First-principles data

We ran DFT-HSE06 on the (110) surface of V4CrCo (space group P4/mmm) (4.1 Å film) (remark: doubtful: it includes the strain energy of another functional's geometry) and found that its surface energy is 2.96 J/m².
We ran optB88-vdW on a (001) slab of SrZn (space group Pnma) (15.5 Å thick layer) (remark: doubtful: it includes the strain energy of another functional's geometry) and found that its surface energy is 0.59 J/m².
When a (010) slab of Al3As5GaIn (space group Cm) (8.1 Å thick layer) is calculated with MS1 (remark: doubtful: it includes the strain energy of another functional's geometry), the surface energy is 0.71 J/m².
When a (11-20) slab of AlBaPdZn (space group R3m) (6.5 Å thick layer) is calculated with r2SCAN+SOC, the surface energy is 0.76 J/m².